Calculated properties

When an O atom (of a hydroxyl; neighbours Zn at 2.01 Å (which has 4 O), Ga at 2.09 Å (5 O), In at 2.25 Å (6 O); H at 0.990 Å; 0.99 Å from the defect) at interstitial H (charge -1; as a hydroxyl; nearest metals Zn at 2.4 Å, Ga at 2.4 Å, Ga at 2.5 Å, Ga at 2.6 Å and In at 2.7 Å) in a-InGaZnO4 (low density, 5.53 g/cc) is calculated with r2SCAN ΔSCF (remark: a learned potential made the glass; metals trap two of the electrons, and in HSE06 such forms are almost never as stable as charge +1; includes a lasting rearrangement of the glass; without the cell's charged background, about 0.2 eV higher per unit of positive charge), the core-level O 1s binding-energy shift (relative to its element's mean in the defect-free film) is 0.99 eV.